Calculated properties

When AlSb (space group P4/mmm) is calculated with r²SCAN, the density is 4.840 g/cm³, the mean distance to the nearest neighbour is 2.720 Å, the lattice constant a is 2.966 Å, the lattice constant c is 11.60 Å and the mean distance from the Al site to its 6 nearest neighbours is 2.884 Å. Experimentally, AlSb (zincblende, F-43m) has a density of 4.22 g/cm³.